Calculated properties

r²SCAN+rVV10 predicts that C17H12N2O [P-1, No. 2] has a hole effective mass at 2° from the b axis of 10 m_e and a hole effective mass at 15° from the a axis of 13 m_e.
r2SCAN predicts that Sr2AlO3F [P4/nmm, No. 129] has an in-plane (ab) hole effective mass of 0.88 m_e.
r²SCAN+rVV10 gives the thallium erbium bromide Tl3ErBr6 [C2, No. 5] a hole mass along the b-axis of 0.74 m_e, an effective hole mass along a direction tilted 4° from the normal to the b–c plane of 1.2 m_e and a hole effective mass mh* at 4° from [001] of 3.3 m_e.
r²SCAN+U gives CaMnSiO4 [Pnma] a hole mass along the b-axis of 12 m_e, a c-axis hole mass mh,c of 15 m_e and a hole effective mass along the a axis of 24 m_e.
r2SCAN gives Sr2AtO6H [P1] a hole effective mass at 19° from the a axis of 4.7 m_e, a m*h (11° off [110]) of 10 m_e and an effective hole mass along a direction tilted 11° from the normal to the a–b plane of 11 m_e.
r²SCAN+U gives the potassium barium cobalt oxide KBa2CoO4 [I4/mmm, No. 139] an in-plane (ab) hole effective mass of 4.0 m_e and a c-axis hole mass mh,c of 3.5 m_e.
r²SCAN+rVV10 gives GeP [Cmc2_1, No. 36] a c-axis hole mass mh,c of 0.38 m_e, a hole mass along the b-axis of 1.1 m_e and a hole effective mass along the a axis of 1.2 m_e.
r²SCAN+rVV10 gives PaAt4 [C2/m, No. 12] a hole effective mass along the a axis of 27 m_e and a hole mass along the b-axis of 41 m_e.
r2SCAN gives Rb3Nb3O6(BO3)2 [P31m, No. 157] an in-plane (ab) hole effective mass of 5.5 m_e and a c-axis hole mass mh,c of 20 m_e.
r2SCAN gives the lithium mercury arsenide Li4HgAs2 [R-3m, No. 166] an in-plane (ab) hole effective mass of 0.58 m_e and a c-axis hole mass mh,c of 1.0 m_e.
r2SCAN gives Ca5TiSn4(BO3)10 [P-1, No. 2] a hole effective mass at 2° from the a axis of 3.4 m_e, a m*h (36° off [011]) of 13 m_e and a m*h (20° off [1−11]) of 23 m_e.
r²SCAN+U+rVV10 predicts that the cesium potassium iron chloride CsK2FeCl5 [I4/mcm, No. 140] has an in-plane (ab) hole effective mass of 50 m_e.
r²SCAN+U+rVV10 gives Li2CaMnI6 [R3] an in-plane (ab) hole effective mass of 2.9 m_e and a c-axis hole mass mh,c of 5.9 m_e.
r2SCAN gives the calcium plutonium oxide CaPuO4 [R-3m, No. 166] an in-plane (ab) hole effective mass of 1.6 m_e and a c-axis hole mass mh,c of 2.9 m_e.
r²SCAN+rVV10 gives the cesium sodium thorium sulfide Cs3NaTh2S6 [C2/m, No. 12] a hole mass along the b-axis of 2.3 m_e, an effective hole mass mh parallel to [101] of 2.9 m_e and a m*h (8° off [10−1]) of 3.6 m_e.
r²SCAN+rVV10 gives the indium titanium telluride InTi4Te8 [R3m, No. 160] an in-plane (ab) hole effective mass of 17 m_e and a c-axis hole mass mh,c of 24 m_e.